Crystal	Space group	Theory	avg. NN distance at the P site (4 neighbors) [angstrom]
Cd3PBr2Cl	Pm	DFT (PBEsol)	2.454
Cd3PClI2	Pm	HSE06 hybrid DFT	2.492
AlIn3P4	Pm	r2SCAN meta-GGA	2.511